Computed values

trigonal GaSc$_2$N$_3$ (10$\bar{1}$0) (space group P$\bar{3}$m1), 8.2 Å thick layer / LDA / ionisation energy: 4.59 eV
CuPt-ordered Ga2AsSb (space group R3m), (11-20) surface, 4.2 Å film / PBEsol / ionisation energy: 5.03 eV
CdBiO2Cl (space group P21/m), sheet, 2 layers / PBE+D3 / ionisation energy: 7.02 eV
monoclinic Sn$_2$SSe$_2$Te (space group Pm), two-dimensional crystal, thickness 1 layer / r2SCAN+rVV10 (remark: doubtful) / ionisation energy: 5.76 eV